DFT results

Q: What does MACE-MPA-0+D3(BJ) (machine-learned potential) give for LuGa3O6 (space group R3)?
A: The bulk modulus B is 182 GPa.